Calculations on a F(i) center in bixbyite In2O3 (space group No. 206) (each chemical potential set to the energy per atom of the pure element) with rev-vdW-DF2 with HSE06 band edges (remark: a lower state may be missing; the guest may have taken a host atom's site; not checked against measurements) yield a ground-state defect charge for EF − EV = Eg/2 of 1 e.

Calculations on an in-layer selenium interstitial in freestanding single-layer 2H-WSe2 biaxially stretched by 4% with rev-vdW-DF2 yield a charge state with the lowest formation energy at midgap EF of 0.00 e.

Calculations on S-site Zn in free-standing 2H-WS2 single layer with dielectric-dependent range-separated hybrid r2SCAN yield a charge state with the lowest formation energy at midgap EF of 0.00 e, a largest stable q (signed) of 1 e and a lower limit of the stable charge-state range of -1 e.

Calculations on Ge adatom on free-standing monolayer 2H-MoTe2 with r2SCAN+rVV10 yield a charge state with the lowest formation energy at midgap EF of 0.00 e.

Calculations on C substituting for an outer N atom in free-standing monolayer MoSi2N4 with r2SCAN+rVV10 yield a charge state with the lowest formation energy at midgap EF of -1 e.

Calculations on Nb substituting for Mo next to Cl substituting for S in free-standing single-layer 2H-MoS2 with hybrid DFT (HSE06) yield a charge state with the lowest formation energy at midgap EF of 0.00 e and a unique stable charge state of 0.00 e.

Calculations on As_Se defect in a free-standing 1T-HfSe2 monolayer with dielectric-dependent range-separated hybrid r2SCAN (remark: a charge is only barely stable) yield a charge state with the lowest formation energy at midgap EF of -1 e, a largest stable q (signed) of 2 e and a lower limit of the stable charge-state range of -1 e.

Calculations on interstitial Cl inside the layer in free-standing monolayer ZrNCl (β) with hybrid DFT (HSE06) (remark: a further charge may be stable; its charges may be different centres; a charge is only barely stable) yield a charge state with the lowest formation energy at midgap EF of 1 e, a largest stable q (signed) of 2 e and a lower limit of the stable charge-state range of -1 e.

Calculations on a Li(Ga) center in GaP (each chemical potential set to the energy per atom of the pure element) with hybrid DFT (HSE06) (remark: not checked against measurements) yield a ground-state defect charge for EF − EV = Eg/2 of -2 e, an E_f(q = -1, EF = E_VBM) of 2.83 eV and an E_f(q = -2, EF = E_VBM) of 3.36 eV.

Calculations on Se-site W in free-standing 2H-MoSe2 single layer with hybrid DFT (HSE06) yield a charge state with the lowest formation energy at midgap EF of 0.00 e, a largest stable q (signed) of 1 e and a lower limit of the stable charge-state range of -1 e.

With hybrid DFT (HSE06), we obtain for an adatom of Ni on free-standing monolayer GaTe (remark: a further charge may be stable) a charge state with the lowest formation energy at midgap EF of 0.00 e, a largest stable q (signed) of 1 e and a lower limit of the stable charge-state range of 0.00 e.

With r2SCAN+rVV10, we obtain for Pd_ad on free-standing ML GaS a charge state with the lowest formation energy at midgap EF of 0.00 e.